Computed values

Task: estimate the r²SCAN+D3(BJ) result for Cu2ScYSi2 [Imm2, #44] (remark: doubtful: the cell and its end members may not have kept one structure).
Answer: energy relative to the composition-weighted average of YCuSi and ScCuSi in their P63/mmc forms 27.69 meV atom⁻¹

Task: estimate the DFT (PBEsol) result for Cu4ScY3Si4 [C2/m, #12] (remark: doubtful: the cell and its end members may not have kept one structure).
Answer: energy relative to the composition-weighted average of YCuSi and ScCuSi in their P63/mmc forms 10.59 meV atom⁻¹